Computed values

With r2SCAN, we obtain for PdFeOTe (Pmmn) (spins parallel) a calculated band gap of 0.00 eV. Calculations on PbTeO<sub>3</sub> (P2<sub>1</sub>/c, no. 14) with HSE06 yield a calculated band gap of 3.90 eV.